At the ωB97M-V//ωB97X-D3(BJ) level, the gas-phase ligand exchange IrCl(CO)3 + SiH3N(CH3)2 → Ir(N(CH3)2)(CO)3 + SiH3Cl (remark: not checked against measurements; the saddle lies below the separated products) shows an activation enthalpy ΔH‡ at 298 K for the singlet pathway from isolated reactants of 44.2 kJ mol⁻¹.
According to rev-vdW-DF2 on r²SCAN+rVV10 geometries, the reaction Si-C + CH3OH → Si-OCH3 + H-C of one molecule with one Si-C bond in a-SiBCN (8 at.% H, Si₂₈B₂₄N₅₄C₈H₁₀ supercell) (at a typical Si–C linkage of 1.9 Å, target Si bonded to 3 N and 1 C, leaving C to 2 B and 2 Si, with Si–C–X angles of 99°, 107° and 119°) (remark: barely checked against measurements; the glass is a bond-switching model; other bonds change too; this glass's gap and easiest reactions may be those of defects; probably about 0.2 eV too low, to judge by coupled cluster on molecules; the highest of 2 saddles) has an energy of the activated complex relative to the free gas and the bare glass of 5.90 eV.
At the r²SCAN with HSE06 band edges level, argon at an interstitial site in cubic Dy₂O₃ (remark: the carriers may be the host's own; a lower state may be missing; a further charge may be stable) shows a highest stable charge state of 0.00 e and a lowest stable charge state of -1 e.
At the r2SCAN level, diffusion of the interstitial N along the coincidence interface of tetragonal WSi2(110) with Si-terminated 3C-SiC(111) (4:9 surface unit cells, twist angle 0.2°, in-plane strain in SiC of -1.7% and -2.5%) (remark: this method missed its lab check; an idealized interface) shows a barrier height for diffusive migration along [1̄11] of 1.97 eV, an Em (in-plane, ⊥ [1̄11]) of 1.97 eV, a lowest activation energy for migration along the boundary minus that in the bulk of 1.08 eV and a migration barrier in the easiest direction minus the bulk's, plus the segregation energy of -3.08 eV.
At the r²SCAN+rVV10 level, the etch step CH3F(g) → CH3 (on 1 O) + F (on 2 Ga), with the surface's Ga-O parted (CH3F breaking its C-F bond) on clean (010) face of beta-Ga₂O₃ (simulation cell of 1.37 nm²) (remark: the surface is metastable, as it has a lower form) shows a fluorine–carbon separation in the transition state for the bond that breaks of 2.10 Å and a lower bound for the imaginary wavenumber at the transition state of 435 cm-1.
At the r²SCAN+rVV10 level, the band of the in-plane vibration of H bonded to three Rh (the higher in wavenumber of 2 such; one mode per cell) at the reacting site after the step N2H4 → NHNH2* + H* (N2H4 dissociates at a bond to H) on adsorbate-free Rh(111) (in-plane cell area of 1.0 nm²) (remark: such values missed their lab check in r2SCAN+rVV10; the product may have lower forms) shows a harmonic wavenumber of 801 cm-1 and a harmonic frequency with H replaced by D of 567 cm-1.
At the ωB97M-V//ωB97X-D3(BJ) level, the gas-phase ligand exchange Ni(CH2CHCH2)Cp + SiCl4 → NiCpCl + SiCl3CH2CHCH2 (remark: not checked against measurements) shows an activation enthalpy ΔH‡ at 298 K for the triplet pathway from isolated reactants of 112.6 kJ mol⁻¹.
At the r²SCAN+rVV10 level, layered hexagonal (held flat) AlN with Si on 6.25% of the cation sites and compensating vacancies on 2.08% of the cation sites (clamped to the wurtzite phase's (0001) plane at +1% biaxial strain, one quasi-random Al44Si3N48 cell) shows an effective coordination number of Al of 3.8, a mean bond length around Al of 1.848 Å, an effective coordination number of Si of 3.7, a mean bond length around Si of 1.732 Å, an effective coordination number of N of 3.7 and a mean bond length around N of 1.838 Å.
According to HISS, the (V_O + F) complex near the interface of an amorphous Al₂O₃ layer on SnO(001) (1.1 Å into the a-Al₂O₃ from interface 1) (remark: one site in one model; shallow levels aren't counted) has a stable charge state for EF from EV to EC in SnO of 1 e.
At the HSE06 level, an yttrium-on-zirconium substitution in zircon-type ZrSiO₄ (charge 0, spin 1/2, about C1 symmetry, nucleus: O with 1 Si at 1.66 Å and 2 Zr at 2.22 to 2.29 Å, 2.32 Å from the atom with the most spin) (remark: the defect's images may have set the spin's place) shows an isotropic ¹⁷O HFCC of -49.3 MHz, an anisotropic ¹⁷O hyperfine coupling constant b (A∥ = a + 2b) of -55.2 MHz, a net unpaired spin inside the atomic Voronoi polyhedron of 0.333 electrons, a PAW-sphere s spin population of the atom of 0.008 electrons and an atomic p spin population ρp (PAW sphere) of 0.287 electrons.
At the r²SCAN+rVV10 level, an isolated F adatom on Pd(100) (remark: not checked against measurements; the slab's magnetism may be an artefact) shows a ΔE_ads from the free atom (negative = exothermic) of -3.560 eV.
At the HSE06-D3(BJ)//r²SCAN+rVV10 level, the etch step (*N)2SiF2 + ClF3(g) → (*N)SiF3 + *N(ClF2) (ClF3 breaking the Si-N back bond; once the site has reacted with 1 HF) on Si₃N₄ (amorphous, surface F: 4.3 nm⁻², surface NH: 4.3 nm⁻²) (cleavage of the 1.72 Å bond of the Si initially coordinated by F at 1.58 and 1.58 Å and N at 1.72 and 1.74 Å, cell area 1.16 nm²) (remark: r2SCAN+rVV10 missed its lab check on barriers; a lower path may exist; its edge-sharing tetrahedra may be unusually reactive; its electronic state is in doubt; one patch of a glass that a learned potential made; one site of one small amorphous model; the surface is metastable, as it has a lower form) shows an activation energy from the adsorbed state of 1.39 eV, a ΔETS vs. isolated reactants of 0.99 eV, an energy barrier for the reverse reaction of 3.01 eV and an overall activation energy (maximum energy increase from any state to any subsequent state) of 1.39 eV.
According to PBE0-D3(BJ)/SMD//B3LYP-D4, Si–N bond cleavage by F⁻ in the silicon nitride cluster model Si(OH)₃-NHSiH₃ in aqueous solution (plus 6 explicit H2O, etchant conc. 1 M, proceeding associatively) (remark: this method missed its lab check) has a relative free energy of the product complex (PC) at 25 °C, with the sum of the isolated reactants set to zero of -18.2 kJ mol⁻¹.
At the r²SCAN ΔSCF on r²SCAN+rVV10 geometries level, a C atom (in C4H12O4Ti; bonded to 3 H and O; C-O 1.40 Å; one of 3 alike) of reacted Ti(OMe)4 (turned into C4H13O5Ti (with OH from the slab, on Si)) on OH/H-terminated Si(100)-(2×1) (one of each per dimer, all OH on the same side of the dimer row) (at a coverage of 0.85/nm²) (remark: its lab check passed, but had no case like this; the surface is metastable, as it has a lower form; other products may be lower) shows a C 1s core ionization energy (relative to the vacuum level of the surface with no adsorbate, calibrated using one experimental peak) of 291.33 eV.
According to PBE0-D3(BJ)/SMD//B3LYP-D4, the aqueous cleavage of the Sn-O bond of Sn(OH)3-OIn(OH)2(H2O) (a cluster model of an oxide of In, Ga, Zn or Sn, such as IGZO or ITO) by HF (3 further explicit waters, etchant at 1 mol/L, a path on which the metal first binds the new group) (remark: this method missed its lab check; the metal has fewer neighbors than in many solids, so may react far more easily than its film; the metal may hold too few waters; ωB97M-V's barriers on metals are below measured ones; forms with a further bridge, which can be much lower, were left out) has a Gibbs free energy barrier at 25 °C (largest rise from the reactants or any preceding minimum) of 47.7 kJ mol⁻¹ and a decadic logarithm of the Eyring–Polanyi rate per bond in s⁻¹ at 25 °C with etchant at 1 mol dm⁻³ of 4.4.
At the r²SCAN + T-matrix and Boltzmann transport level, a niobium-on-silicon substitution in 4H-SiC in P6₃mc, hexagonal (4H, site Si_k, q = -1, 2S = 2, n_def = 1 × 10²⁰ cm⁻³, no phonon-carrier scattering) (remark: this method missed its lab check on dopants that give free carriers; the defect's scattering is probably a little low; leaves out scattering by the defect's spin or reorientation; rough, as its electronic state depends on the k-points) shows a lattice thermal conductivity perpendicular to the c axis at room temperature of 170 W/(m·K) and a lattice thermal conductivity along the c axis at room temperature of 147 W/(m·K).
According to r²SCAN on HSE06 geometries, Hf on Mg's site in MgO in Fm-3m (charge +1, spin 1/2, about D4h symmetry, nucleus: O with 6 Mg at 2.08 to 2.11 Å, 4.71 Å from the atom with the most spin, mean of 8 alike) has an eQV_zz/h at the ¹⁷O nucleus of 0.14 MHz and a net unpaired spin inside the atomic Voronoi polyhedron of 0.001 electrons.
At the PBE0-D3(BJ)//ωB97X-D3(BJ) level, gaseous Y(NEtMe)2(OH) (name: bis(ethylmethylamido)(hydroxo)yttrium) (remark: not checked against measurements) shows a vertical ionization energy of 6.94 eV, an AIE (cation rearranges) of 6.53 eV, a vertical electron affinity of 0.22 eV, an electron affinity E(optimized neutral) − E(optimized anion) of 0.45 eV and a vertical electron detachment energy of the anion of 0.73 eV.
At the harmonic transition-state theory on optB88-vdW//rev-vdW-DF2 level, the reaction Hf(CH3O)(MeCp)2(CH3)* → Hf(CH3O)(MeCp)2* + CH3* on Si-terminated HfSi(210) (axes b < c < a) (remark: the same calculation in rev-vdW-DF2 missed its lab check on barriers) shows a log10 k_fwd (s⁻¹) at 200 °C of 6.5, a log10 k_fwd (s⁻¹) at 300 °C of 7.6, a log10 k_fwd (s⁻¹) at 400 °C of 8.5, a log10 kb (s⁻¹ per site, unit coverages) at 300 °C of 5.4 and a log10 γ at 300 °C, γ = reaction probability per gas-surface collision of 0.0.
At the r²SCAN+rVV10 level, MoO₂Cl₂ on AlN(101̄0) with every top Al capped by one NH₂ and every top N capped by one H (coverage 1.08 × 10¹⁴ cm⁻², molecular state) shows a deformation energy of the surface of 1.10 eV, a deformation energy of the adsorbate of 1.52 eV, an interaction energy between the distorted adsorbate and distorted surface of -4.25 eV, a non-local van der Waals contribution to the adsorption energy of -0.43 eV, a ΔZPE of adsorption of 0.02 eV and a highest-frequency harmonic mode of the adsorbate of 998 cm-1.
According to RPBE on r²SCAN geometries, dissolved Nb in orthorhombic RhSi in Pnma, orthorhombic (chemical potentials bounded by the elemental phases or spontaneous vacancy formation, competing compounds not considered) (remark: not checked against measurements) has an equilibrium activation energy for diffusion by the interstitial mechanism, relative to its most stable site (Rh-rich limit) of 3.93 eV and an equilibrium activation energy for diffusion by the interstitial mechanism, relative to its most stable site (Si-rich limit) of 4.38 eV.
According to r²SCAN+rVV10, polar orthorhombic (Pca21) HfO₂ with La on 6.25% of the cation sites and compensating vacancies on 1.56% of the O sites (epitaxial constraint: polar phase (111), biaxial strain -3%, orientation of lowest energy for this phase, 1 SQS, Hf₃₀La₂O₆₃) (remark: not checked against measurements) has a calculated bandgap energy (counting any defect levels) of 4.14 eV.
According to HSE06 on r²SCAN geometries, an H on metal at an O vacancy holding one H (charge -1; with two electrons trapped on metals) in a-InGaO (In:Ga = 1:2) (remark: such values missed their lab check, which had only other elements; a learned potential made the glass; some sites may ionize in a larger cell; some sites aren't minima in HSE06; some sites include a lasting rearrangement of the glass; most sites are probably less stable than at charge +1) has an average of abs(C_Q) for hydrogen-2 over the 3 sites where it is bound to 2 In of 0.057 MHz and a site-averaged ²H quadrupolar coupling magnitude abs(C_Q) over 7 sites bonded to 1 In and 1 Ga of 0.070 MHz.
According to r2SCAN, Al on the Si sublattice at the coincidence interface of Si-terminated CoSi₂(111) against bcc Ta(110) (solute coverage 1 atom per 1.22 nm², 5:8 coincidence cell, 24.7° rotation, Ta strained 0.5% and -1.5%) (remark: not checked against measurements; an idealized interface, with no sites tried inside the Ta; the conductor would break within itself first) has a free-surface segregation energy from a substitutional site in bulk CoSi₂ (negative if bound), solute on the CoSi₂ fracture surface of -0.06 eV.